Calculated properties

Ba2Pt6GaGe (space group R-3m) was studied in r²SCAN, where its density of states within about 0.4 eV of the Fermi energy equals 0.369 states/eV per atom.
A neutral missing nickel atom (V_Ni) in Ti2Pt2NiCuZn2 (space group P-4m2) (simulation box of 32 atoms) was studied in GGA-PBEsol, where its density of states within about 0.4 eV of the Fermi energy equals 0.713 states/eV per atom.